Computed values

Experimentally, YScO3 (phase not stated) has a band gap of 5.8 eV (film, co-sputtered on Ge).
Task: estimate the HSE result for yttrium scandate (10$\bar{1}$1) [R$\bar{3}$] (18.2 Å thick film).
Answer: theoretical band gap 4.3 eV

Q: What does GGA-PBEsol give for the (010) surface of Rh6Zn5B [Immm] (8.9 Å film)?
A: The theoretical band gap is 0.0 eV.